Relaxed structures from a DFT study of Rh(EtCp)(chd) adsorbed on Rh(111) precovered with 1.3 (EtCp) per nm²

They can include metastable forms and reference structures, such as a clean host or a free molecule. Learned potentials proposed many of the starting structures, and made any amorphous part.

A slab (C27H35Rh101), relaxed in rev-vdW-DF2 with the first 50 atoms held:
163
Lattice="13.4753 0 0 -6.7377 11.67 0 0 0 30" pbc="T T F"
Rh 0 1.556 6
Rh 2.695 1.556 6
Rh 5.39 1.556 6
Rh 8.085 1.556 6
Rh 10.78 1.556 6
Rh -1.347 3.89 6
Rh 1.348 3.89 6
Rh 4.043 3.89 6
Rh 6.738 3.89 6
Rh 9.433 3.89 6
Rh -2.695 6.224 6
Rh 0 6.224 6
Rh 2.695 6.224 6
Rh 5.39 6.224 6
Rh 8.085 6.224 6
Rh -4.043 8.558 6
Rh -1.347 8.558 6
Rh 1.348 8.558 6
Rh 4.043 8.558 6
Rh 6.738 8.558 6
Rh -5.39 10.892 6
Rh -2.695 10.892 6
Rh 0 10.892 6
Rh 2.695 10.892 6
Rh 5.39 10.892 6
Rh 1.348 0.778 8.2
Rh 4.043 0.778 8.2
Rh 6.738 0.778 8.2
Rh 9.433 0.778 8.2
Rh 12.128 0.778 8.2
Rh 0 3.112 8.2
Rh 2.695 3.112 8.2
Rh 5.39 3.112 8.2
Rh 8.085 3.112 8.2
Rh 10.78 3.112 8.2
Rh -1.347 5.446 8.2
Rh 1.348 5.446 8.2
Rh 4.043 5.446 8.2
Rh 6.738 5.446 8.2
Rh 9.433 5.446 8.2
Rh -2.695 7.78 8.2
Rh 0 7.78 8.2
Rh 2.695 7.78 8.2
Rh 5.39 7.78 8.2
Rh 8.085 7.78 8.2
Rh -4.043 10.114 8.2
Rh -1.347 10.114 8.2
Rh 1.348 10.114 8.2
Rh 4.043 10.114 8.2
Rh 6.738 10.114 8.2
Rh 5.384 4.661 10.347
Rh 5.391 0 10.377
Rh 13.467 0.005 10.375
Rh 1.352 2.344 10.379
Rh 4.048 2.324 10.361
Rh 6.725 2.323 10.367
Rh 9.428 2.327 10.353
Rh -1.345 2.354 10.374
Rh -2.679 4.66 10.374
Rh 0.001 4.665 10.373
Rh 2.679 4.657 10.381
Rh 8.088 4.663 10.353
Rh -4.03 7.002 10.358
Rh -1.339 7.006 10.367
Rh 1.341 6.998 10.362
Rh 4.034 7.008 10.376
Rh 6.739 7.009 10.365
Rh -5.389 9.336 10.353
Rh -0.002 9.347 10.371
Rh 2.695 9.331 10.354
Rh 5.391 9.331 10.372
Rh -2.693 9.354 10.378
Rh -4.032 11.664 10.373
Rh 1.338 11.659 10.375
Rh 4.06 11.666 10.369
Rh -0.003 1.543 12.502
Rh 2.685 1.564 12.507
Rh 8.107 1.575 12.511
Rh 10.769 1.566 12.51
Rh 4.057 3.889 12.516
Rh 6.744 3.9 12.524
Rh 9.417 3.884 12.521
Rh -2.726 6.237 12.515
Rh 2.71 6.232 12.513
Rh 5.397 6.201 12.508
Rh 8.094 6.215 12.524
Rh -4.052 8.544 12.521
Rh -1.352 8.536 12.505
Rh 1.357 8.555 12.512
Rh -5.376 10.893 12.501
Rh 2.683 10.902 12.499
Rh 5.398 1.581 12.631
Rh 0.004 6.245 12.588
Rh 4.029 8.543 12.602
Rh 6.758 8.546 12.568
Rh -1.376 3.894 12.742
Rh 1.345 3.882 12.715
Rh -2.711 10.895 12.713
Rh 0.017 10.892 12.686
Rh 5.384 10.885 12.656
C 0.043 5.737 14.626
H 5.275 6.182 14.649
C 4.247 0.141 14.709
C 6.603 0.097 14.668
C 5.44 1.031 14.684
C 0.665 3.452 14.747
C 1.182 4.794 14.693
C -1.175 4.909 14.713
C -2.076 10.433 14.731
C -0.598 10.407 14.711
C 4.648 10.381 14.721
C -0.82 3.516 14.813
C 6.112 10.462 14.845
H 4.103 3.596 14.853
C 4.283 8.969 14.89
H 3.953 11.2 14.916
H 6.712 11.365 14.95
C 6.623 9.104 15.024
H 7.576 0.419 15.051
H 3.282 0.482 15.09
H 11.902 1.52 15.055
H 9.858 3.052 15.055
H 2.162 5.09 15.071
H -2.126 5.317 15.061
H -2.668 9.611 15.137
H -0.024 9.568 15.108
H 1.211 2.604 15.167
H 0.089 6.694 15.161
C 5.491 8.23 15.24
H 3.279 8.647 15.177
H 7.667 8.853 15.202
H 7.665 6.391 15.312
H 6.435 2.796 15.382
C 11.889 2.478 15.607
C 5.542 6.771 15.571
C 5.556 2.19 15.668
C 4.336 3.091 15.814
C 10.452 2.846 15.964
H 3.439 2.529 16.119
C 6.886 6.275 16.087
H 6.835 5.205 16.335
H 4.725 6.539 16.278
H 9.962 2.016 16.498
H -1.015 2.298 16.542
H 10.409 3.736 16.611
H 4.516 3.871 16.57
H 5.791 1.752 16.661
Rh 5.453 9.75 16.848
H 7.201 6.829 16.985
H 0.078 0.354 17.795
C 6.439 11.085 18.216
H 11.104 0.202 18.369
H -5.107 10.185 18.409
C 5.039 11.02 18.492
H 5.161 7.636 18.689
C 5.526 8.668 18.703
H 3.468 9.506 18.837
C 4.538 9.7 18.751
H 7.575 8.092 18.998
C 7.445 10.273 19.002
C 6.885 8.877 19.341
H -5.751 10.822 19.921
H 6.794 8.747 20.436

A slab (C27H35Rh101), relaxed in rev-vdW-DF2 with the first 50 atoms held:
163
Lattice="13.4753 0 0 -6.7377 11.67 0 0 0 30" pbc="T T F"
Rh 0 1.556 6
Rh 2.695 1.556 6
Rh 5.39 1.556 6
Rh 8.085 1.556 6
Rh 10.78 1.556 6
Rh -1.347 3.89 6
Rh 1.348 3.89 6
Rh 4.043 3.89 6
Rh 6.738 3.89 6
Rh 9.433 3.89 6
Rh -2.695 6.224 6
Rh 0 6.224 6
Rh 2.695 6.224 6
Rh 5.39 6.224 6
Rh 8.085 6.224 6
Rh -4.043 8.558 6
Rh -1.347 8.558 6
Rh 1.348 8.558 6
Rh 4.043 8.558 6
Rh 6.738 8.558 6
Rh -5.39 10.892 6
Rh -2.695 10.892 6
Rh 0 10.892 6
Rh 2.695 10.892 6
Rh 5.39 10.892 6
Rh 1.348 0.778 8.2
Rh 4.043 0.778 8.2
Rh 6.738 0.778 8.2
Rh 9.433 0.778 8.2
Rh 12.128 0.778 8.2
Rh 0 3.112 8.2
Rh 2.695 3.112 8.2
Rh 5.39 3.112 8.2
Rh 8.085 3.112 8.2
Rh 10.78 3.112 8.2
Rh -1.347 5.446 8.2
Rh 1.348 5.446 8.2
Rh 4.043 5.446 8.2
Rh 6.738 5.446 8.2
Rh 9.433 5.446 8.2
Rh -2.695 7.78 8.2
Rh 0 7.78 8.2
Rh 2.695 7.78 8.2
Rh 5.39 7.78 8.2
Rh 8.085 7.78 8.2
Rh -4.043 10.114 8.2
Rh -1.347 10.114 8.2
Rh 1.348 10.114 8.2
Rh 4.043 10.114 8.2
Rh 6.738 10.114 8.2
Rh 4.039 2.328 10.346
Rh 6.736 7.001 10.349
Rh 0.006 0.007 10.379
Rh 10.782 0.016 10.37
Rh -1.346 2.33 10.379
Rh 1.335 2.321 10.374
Rh 6.742 2.329 10.351
Rh 9.454 2.324 10.375
Rh -2.685 4.669 10.368
Rh -0.009 4.663 10.365
Rh 2.685 4.663 10.356
Rh 5.391 4.68 10.364
Rh 8.096 4.668 10.354
Rh -4.04 7.024 10.385
Rh -1.352 7.01 10.364
Rh 1.347 6.998 10.356
Rh 4.041 7.012 10.368
Rh -5.384 9.327 10.38
Rh -2.698 9.336 10.379
Rh -0.009 9.332 10.365
Rh 2.712 9.331 10.387
Rh 5.389 9.35 10.37
Rh -4.035 11.66 10.365
Rh -1.361 11.66 10.372
Rh 1.345 11.661 10.352
Rh 8.071 1.55 12.519
Rh 2.713 1.572 12.511
Rh 5.393 1.579 12.521
Rh 1.371 3.905 12.514
Rh 4.042 3.872 12.515
Rh 6.737 3.881 12.518
Rh 9.403 3.898 12.508
Rh -2.696 6.204 12.511
Rh -0.003 6.224 12.517
Rh 2.68 6.208 12.526
Rh 8.073 6.208 12.516
Rh 1.338 8.556 12.517
Rh 6.75 8.562 12.505
Rh -5.397 10.898 12.503
Rh 0.022 10.91 12.51
Rh 2.676 10.9 12.521
Rh 5.381 10.884 12.503
Rh -1.351 3.905 12.616
Rh 5.378 6.189 12.557
Rh -1.339 8.548 12.613
Rh 0.016 1.556 12.689
Rh 4.033 8.567 12.675
Rh -2.683 10.915 12.68
Rh 10.76 1.561 12.753
Rh -4.05 8.54 12.761
C -1.325 3.313 14.644
C -1.849 8.889 14.639
C -0.556 1.068 14.724
C -0.13 2.441 14.681
C 5.129 7.98 14.707
C -1.993 10.361 14.673
C -3.39 10.694 14.717
C 11.442 1.056 14.765
C 10.969 2.417 14.779
H 1.002 7.975 14.819
C -3.223 8.328 14.779
H 6.066 8.546 14.756
C -4.153 9.43 14.76
H 8.309 1.378 14.91
H 9.278 3.742 14.897
H 5.878 5.835 14.944
H 8.102 6.419 14.851
C 5.04 6.535 14.928
H 0.84 2.794 15.04
H -2.869 6.221 15.002
C 3.818 8.536 14.988
H -1.194 11.018 15.026
H 0.041 0.242 15.117
H -3.792 11.634 15.101
H 10.884 0.215 15.181
H -1.315 4.252 15.212
H -1.047 8.426 15.224
H -5.161 9.387 15.179
H 3.609 9.586 15.19
C 3.67 6.217 15.266
H 3.278 5.213 15.409
H 0.816 5.588 15.414
C 2.952 7.448 15.425
C 9.738 2.921 15.492
C -3.406 7.035 15.538
C 8.677 1.882 15.827
C 8.634 6.612 15.807
C 1.502 7.616 15.752
C 0.813 6.34 16.221
H 7.808 2.353 16.311
H 10.087 3.405 16.428
H 8.601 5.684 16.397
H 8.07 7.387 16.351
H 9.068 1.103 16.501
H -0.237 6.535 16.488
H -2.873 7.155 16.504
H 1.383 8.432 16.486
Rh 4.557 7.356 16.947
H 1.317 5.912 17.102
H 6.604 5.697 17.925
C 5.748 6.236 18.342
H 6.857 8.164 18.398
C 5.912 7.641 18.552
H 4.583 4.474 18.672
C 3.519 7.534 18.822
H 2.555 8.053 18.798
C 4.691 8.351 18.807
H 4.665 9.442 18.848
C 4.815 5.41 19.202
H 2.639 5.614 19.202
C 3.523 6.188 19.518
H 5.337 5.115 20.132
H 3.413 6.343 20.607

A slab (C27H35Rh101), relaxed in rev-vdW-DF2 with the first 50 atoms held:
163
Lattice="13.4753 0 0 -6.7377 11.67 0 0 0 30" pbc="T T F"
Rh 0 1.556 6
Rh 2.695 1.556 6
Rh 5.39 1.556 6
Rh 8.085 1.556 6
Rh 10.78 1.556 6
Rh -1.347 3.89 6
Rh 1.348 3.89 6
Rh 4.043 3.89 6
Rh 6.738 3.89 6
Rh 9.433 3.89 6
Rh -2.695 6.224 6
Rh 0 6.224 6
Rh 2.695 6.224 6
Rh 5.39 6.224 6
Rh 8.085 6.224 6
Rh -4.043 8.558 6
Rh -1.347 8.558 6
Rh 1.348 8.558 6
Rh 4.043 8.558 6
Rh 6.738 8.558 6
Rh -5.39 10.892 6
Rh -2.695 10.892 6
Rh 0 10.892 6
Rh 2.695 10.892 6
Rh 5.39 10.892 6
Rh 1.348 0.778 8.2
Rh 4.043 0.778 8.2
Rh 6.738 0.778 8.2
Rh 9.433 0.778 8.2
Rh 12.128 0.778 8.2
Rh 0 3.112 8.2
Rh 2.695 3.112 8.2
Rh 5.39 3.112 8.2
Rh 8.085 3.112 8.2
Rh 10.78 3.112 8.2
Rh -1.347 5.446 8.2
Rh 1.348 5.446 8.2
Rh 4.043 5.446 8.2
Rh 6.738 5.446 8.2
Rh 9.433 5.446 8.2
Rh -2.695 7.78 8.2
Rh 0 7.78 8.2
Rh 2.695 7.78 8.2
Rh 5.39 7.78 8.2
Rh 8.085 7.78 8.2
Rh -4.043 10.114 8.2
Rh -1.347 10.114 8.2
Rh 1.348 10.114 8.2
Rh 4.043 10.114 8.2
Rh 6.738 10.114 8.2
Rh 4.039 2.328 10.346
Rh 6.736 7.001 10.349
Rh 0.006 0.008 10.379
Rh 10.781 0.016 10.371
Rh -1.346 2.331 10.379
Rh 1.335 2.321 10.374
Rh 6.742 2.329 10.351
Rh 9.454 2.324 10.375
Rh -2.685 4.669 10.367
Rh -0.01 4.663 10.366
Rh 2.685 4.663 10.356
Rh 5.391 4.681 10.365
Rh 8.097 4.668 10.354
Rh -4.04 7.024 10.385
Rh -1.352 7.01 10.364
Rh 1.346 6.998 10.355
Rh 4.041 7.011 10.366
Rh -5.384 9.327 10.381
Rh -2.698 9.336 10.378
Rh -0.009 9.333 10.365
Rh 2.712 9.331 10.388
Rh 5.39 9.35 10.368
Rh -4.035 11.66 10.366
Rh -1.361 11.66 10.372
Rh 1.344 11.662 10.352
Rh 8.07 1.55 12.519
Rh 2.713 1.572 12.511
Rh 5.393 1.579 12.521
Rh 1.371 3.905 12.515
Rh 4.042 3.873 12.515
Rh 6.737 3.881 12.518
Rh 9.403 3.898 12.508
Rh -2.695 6.204 12.511
Rh -0.003 6.224 12.518
Rh 2.679 6.207 12.523
Rh 8.074 6.208 12.516
Rh 1.338 8.556 12.517
Rh 6.749 8.561 12.507
Rh -5.398 10.898 12.504
Rh 0.022 10.91 12.51
Rh 2.675 10.9 12.521
Rh 5.381 10.882 12.503
Rh -1.352 3.905 12.617
Rh 5.377 6.19 12.559
Rh -1.339 8.548 12.612
Rh 0.016 1.556 12.689
Rh 4.028 8.567 12.657
Rh -2.683 10.916 12.68
Rh 10.76 1.561 12.753
Rh -4.049 8.541 12.763
C -1.323 3.313 14.644
C -1.845 8.891 14.638
C -0.556 1.067 14.724
C -0.129 2.44 14.682
C 5.186 7.918 14.723
H 6.135 8.466 14.747
C -1.989 10.363 14.672
C -3.387 10.695 14.718
C 11.443 1.056 14.765
C 10.97 2.417 14.779
H 8.115 6.405 14.845
H 1.054 8.006 14.809
C -3.219 8.33 14.779
C -4.149 9.432 14.761
H 8.296 1.396 14.905
H 9.285 3.749 14.904
H 0.841 2.792 15.04
H 5.884 5.759 14.967
H -2.859 6.224 15.007
C 5.064 6.48 14.95
C 3.888 8.507 14.985
H -1.19 11.02 15.024
H 0.041 0.241 15.117
H -3.788 11.635 15.102
H 10.884 0.215 15.181
H -1.313 4.252 15.213
H -1.041 8.428 15.22
H -5.156 9.389 15.182
H 3.705 9.564 15.173
C 3.687 6.196 15.288
H 3.27 5.202 15.436
H 0.816 5.628 15.42
C 2.993 7.442 15.424
C 9.74 2.922 15.495
C -3.401 7.037 15.539
C 1.546 7.643 15.746
C 8.673 1.888 15.824
C 8.64 6.611 15.803
C 0.829 6.385 16.223
H 7.811 2.362 16.318
H 8.068 7.388 16.335
H 10.092 3.399 16.433
H 8.607 5.688 16.403
H 9.061 1.099 16.488
H -0.215 6.603 16.492
H -2.872 7.16 16.507
H 1.442 8.468 16.474
Rh 4.592 7.343 16.956
H 1.326 5.951 17.106
H 6.611 5.672 17.969
C 5.76 6.23 18.374
H 6.898 8.145 18.402
C 5.944 7.637 18.561
H 4.572 4.49 18.735
C 3.55 7.565 18.824
H 2.593 8.097 18.787
C 4.733 8.368 18.8
H 4.721 9.459 18.823
C 4.817 5.433 19.248
H 2.643 5.665 19.244
C 3.535 6.234 19.548
H 5.333 5.148 20.185
H 3.428 6.414 20.634

A slab (C27H35Rh101), relaxed in rev-vdW-DF2 with the first 50 atoms held:
163
Lattice="13.4753 0 0 -6.7377 11.67 0 0 0 30" pbc="T T F"
Rh 0 1.556 6
Rh 2.695 1.556 6
Rh 5.39 1.556 6
Rh 8.085 1.556 6
Rh 10.78 1.556 6
Rh -1.347 3.89 6
Rh 1.348 3.89 6
Rh 4.043 3.89 6
Rh 6.738 3.89 6
Rh 9.433 3.89 6
Rh -2.695 6.224 6
Rh 0 6.224 6
Rh 2.695 6.224 6
Rh 5.39 6.224 6
Rh 8.085 6.224 6
Rh -4.043 8.558 6
Rh -1.347 8.558 6
Rh 1.348 8.558 6
Rh 4.043 8.558 6
Rh 6.738 8.558 6
Rh -5.39 10.892 6
Rh -2.695 10.892 6
Rh 0 10.892 6
Rh 2.695 10.892 6
Rh 5.39 10.892 6
Rh 1.348 0.778 8.2
Rh 4.043 0.778 8.2
Rh 6.738 0.778 8.2
Rh 9.433 0.778 8.2
Rh 12.128 0.778 8.2
Rh 0 3.112 8.2
Rh 2.695 3.112 8.2
Rh 5.39 3.112 8.2
Rh 8.085 3.112 8.2
Rh 10.78 3.112 8.2
Rh -1.347 5.446 8.2
Rh 1.348 5.446 8.2
Rh 4.043 5.446 8.2
Rh 6.738 5.446 8.2
Rh 9.433 5.446 8.2
Rh -2.695 7.78 8.2
Rh 0 7.78 8.2
Rh 2.695 7.78 8.2
Rh 5.39 7.78 8.2
Rh 8.085 7.78 8.2
Rh -4.043 10.114 8.2
Rh -1.347 10.114 8.2
Rh 1.348 10.114 8.2
Rh 4.043 10.114 8.2
Rh 6.738 10.114 8.2
Rh 2.692 0.019 10.377
Rh 5.385 0.008 10.363
Rh -1.341 2.341 10.353
Rh 1.361 2.33 10.371
Rh 4.041 2.335 10.376
Rh 6.726 2.331 10.365
Rh 9.432 2.335 10.357
Rh -2.69 4.679 10.367
Rh 0.01 4.683 10.388
Rh 2.705 4.66 10.371
Rh 5.376 4.66 10.37
Rh 8.08 4.663 10.352
Rh -4.031 6.998 10.358
Rh -1.345 7.001 10.377
Rh 1.337 6.991 10.376
Rh 4.038 7.011 10.373
Rh 6.741 7.005 10.361
Rh -5.38 9.334 10.356
Rh -2.681 9.338 10.37
Rh -0.015 9.328 10.377
Rh 2.688 9.326 10.362
Rh 5.391 9.333 10.371
Rh 1.344 11.665 10.354
Rh 4.056 11.663 10.367
Rh 6.729 11.665 10.366
Rh -0.011 1.556 12.512
Rh 8.092 1.557 12.524
Rh 10.776 1.574 12.519
Rh -1.357 3.856 12.511
Rh 1.336 3.891 12.507
Rh 6.768 3.909 12.51
Rh 9.423 3.882 12.528
Rh 2.696 6.23 12.516
Rh 5.396 6.228 12.511
Rh 8.093 6.217 12.518
Rh -4.064 8.563 12.505
Rh 1.363 8.572 12.509
Rh 6.757 8.553 12.545
Rh -5.39 10.893 12.501
Rh -2.695 10.877 12.502
Rh 0.007 10.912 12.52
Rh 2.663 10.913 12.501
Rh 5.402 1.547 12.601
Rh -2.707 6.206 12.608
Rh 4.032 8.551 12.601
Rh 2.69 1.542 12.743
Rh 4.054 3.906 12.692
Rh 0 6.21 12.738
Rh -1.354 8.574 12.696
Rh 5.379 10.893 12.652
C 4.903 1.837 14.638
C -2.206 6.493 14.644
C 4.766 3.306 14.682
C 3.369 3.649 14.732
H 5.396 6.298 14.675
C -2.077 7.963 14.687
C -0.683 8.315 14.732
C 4.568 10.427 14.737
C 3.526 1.284 14.754
C 2.6 2.387 14.757
C -0.826 5.947 14.756
C 0.092 7.058 14.753
C 4.268 9.006 14.921
C 6.012 10.587 14.924
H 3.83 11.22 14.874
H -1.175 3.835 15.006
H 5.574 3.95 15.033
H -2.887 8.604 15.042
H -2.804 10.867 15.021
H 6.547 11.53 15.015
H 2.974 4.585 15.132
H -0.287 9.252 15.13
H 5.725 1.356 15.184
H 1.591 2.326 15.172
H -3.023 6.005 15.189
H 1.103 7.005 15.167
H 3.271 8.631 15.158
C 6.582 9.27 15.172
H 0.493 4.352 15.295
H 7.758 6.594 15.341
C 5.502 8.33 15.305
H 7.638 9.061 15.325
H -4.496 11.313 15.279
C -0.558 4.641 15.458
C -3.46 11.646 15.461
C 5.624 6.871 15.616
C 6.995 6.444 16.125
H 4.823 6.582 16.319
H 7.002 5.376 16.387
Rh 5.303 9.834 16.912
C 3.544 0.082 16.97
C -0.853 4.726 16.963
H 7.288 7.021 17.017
H -1.91 4.971 17.149
H 4.578 0.399 17.171
H 2.868 0.816 17.437
H -0.236 5.503 17.441
H -0.636 3.766 17.455
H -3.352 10.78 17.462
H -0.015 0.342 17.976
H 10.971 0.327 18.395
C 6.267 11.091 18.357
C 4.847 11.107 18.545
H 4.779 7.721 18.693
C 5.196 8.732 18.75
H -5.35 10.085 18.684
H 3.177 9.68 18.767
C 4.26 9.816 18.751
H 7.178 8.037 19.201
C 7.168 10.224 19.21
C 6.509 8.86 19.495
H -6.065 10.753 20.151
H 6.325 8.731 20.578

A slab (C27H35Rh101), relaxed in rev-vdW-DF2 with the first 50 atoms held:
163
Lattice="13.4753 0 0 -6.7377 11.67 0 0 0 30" pbc="T T F"
Rh 0 1.556 6
Rh 2.695 1.556 6
Rh 5.39 1.556 6
Rh 8.085 1.556 6
Rh 10.78 1.556 6
Rh -1.347 3.89 6
Rh 1.348 3.89 6
Rh 4.043 3.89 6
Rh 6.738 3.89 6
Rh 9.433 3.89 6
Rh -2.695 6.224 6
Rh 0 6.224 6
Rh 2.695 6.224 6
Rh 5.39 6.224 6
Rh 8.085 6.224 6
Rh -4.043 8.558 6
Rh -1.347 8.558 6
Rh 1.348 8.558 6
Rh 4.043 8.558 6
Rh 6.738 8.558 6
Rh -5.39 10.892 6
Rh -2.695 10.892 6
Rh 0 10.892 6
Rh 2.695 10.892 6
Rh 5.39 10.892 6
Rh 1.348 0.778 8.2
Rh 4.043 0.778 8.2
Rh 6.738 0.778 8.2
Rh 9.433 0.778 8.2
Rh 12.128 0.778 8.2
Rh 0 3.112 8.2
Rh 2.695 3.112 8.2
Rh 5.39 3.112 8.2
Rh 8.085 3.112 8.2
Rh 10.78 3.112 8.2
Rh -1.347 5.446 8.2
Rh 1.348 5.446 8.2
Rh 4.043 5.446 8.2
Rh 6.738 5.446 8.2
Rh 9.433 5.446 8.2
Rh -2.695 7.78 8.2
Rh 0 7.78 8.2
Rh 2.695 7.78 8.2
Rh 5.39 7.78 8.2
Rh 8.085 7.78 8.2
Rh -4.043 10.114 8.2
Rh -1.347 10.114 8.2
Rh 1.348 10.114 8.2
Rh 4.043 10.114 8.2
Rh 6.738 10.114 8.2
Rh 2.699 9.334 10.348
Rh 5.391 0.004 10.354
Rh 8.092 0.01 10.358
Rh -1.344 2.327 10.366
Rh 1.34 2.326 10.361
Rh 4.036 2.334 10.357
Rh 9.437 2.342 10.374
Rh 6.74 2.356 10.38
Rh -0.003 4.662 10.352
Rh 2.698 4.671 10.371
Rh 5.404 4.663 10.37
Rh 8.083 4.67 10.379
Rh 10.769 4.662 10.37
Rh -1.356 6.996 10.356
Rh 1.352 6.996 10.362
Rh 4.045 6.994 10.384
Rh 6.745 7.004 10.377
Rh 9.416 6.998 10.378
Rh -5.395 9.348 10.37
Rh -2.702 9.334 10.351
Rh 0 9.334 10.35
Rh 5.393 9.347 10.376
Rh -4.055 11.662 10.373
Rh 4.063 11.662 10.383
Rh 6.737 11.668 10.379
Rh 5.379 1.539 12.524
Rh 8.076 1.521 12.513
Rh 2.72 1.569 12.511
Rh 10.763 1.568 12.512
Rh -1.343 3.896 12.527
Rh 1.335 3.885 12.509
Rh 4.04 3.865 12.519
Rh -2.663 6.245 12.516
Rh -0.019 6.222 12.52
Rh 5.379 6.234 12.511
Rh -4.019 8.571 12.517
Rh -1.341 8.562 12.526
Rh 1.335 8.571 12.518
Rh 4.029 8.567 12.516
Rh 6.735 8.552 12.506
Rh -2.675 10.882 12.522
Rh -0.002 10.878 12.524
Rh 2.68 10.872 12.526
Rh -0.006 1.576 12.611
Rh 9.439 3.883 12.614
Rh 2.708 6.214 12.631
Rh 6.732 3.869 12.744
Rh 8.095 6.245 12.69
Rh -5.368 10.895 12.683
Rh 5.372 10.896 12.755
H 1.885 6.54 14.229
C 0.019 0.989 14.64
C 8.928 4.208 14.643
C 1.225 0.132 14.678
C 8.766 5.678 14.684
C 7.363 5.992 14.723
C -5.919 10.424 14.723
C 12.324 0.077 14.778
C 7.559 3.631 14.776
C 6.614 4.719 14.761
C 2.79 6.058 14.823
C 6.08 10.393 14.76
H 10.634 1.397 14.939
H 7.863 1.501 14.892
H 5.33 1.835 14.894
H 2.899 10.722 14.887
H 2.193 0.498 15.028
H 9.556 6.34 15.047
H 6.942 6.921 15.112
H -5.306 9.611 15.117
H 0.014 1.933 15.201
H 9.748 3.75 15.212
H 1.91 4.027 15.239
H 5.599 4.657 15.159
H 5.535 9.54 15.168
H 3.955 7.903 15.377
C 11.093 0.558 15.509
C 7.378 2.311 15.485
C 2.54 4.851 15.574
H -0.755 7.278 15.568
C 3.618 6.909 15.666
C 5.947 1.91 15.814
H 0.895 9.149 15.829
C 3.3 11.176 15.818
H 5.921 0.927 16.306
H 7.968 2.37 16.423
H 3.706 10.358 16.434
H 2.452 11.62 16.359
H 11.446 1.012 16.458
H 5.46 2.646 16.475
C -0.221 7.439 16.511
Rh 1.713 6.609 16.74
C 0.702 8.516 16.706
C 3.215 4.958 16.82
C 3.926 6.219 16.872
H 5.386 8.642 17.271
H -0.794 5.534 17.473
H 3.24 4.197 17.599
C -0.225 6.462 17.558
H 5.877 6.219 17.715
C 4.877 6.63 17.956
C 0.829 9.189 18.056
H 1.76 9.776 18.08
C 4.989 8.138 18.166
H 0.006 9.919 18.181
H 4.002 8.573 18.387
C 0.699 6.743 18.623
H 4.569 6.142 18.896
H 5.668 8.369 18.999
C 0.817 8.145 19.189
H 0.884 5.932 19.336
H 1.739 8.213 19.788
H -0.018 8.331 19.892
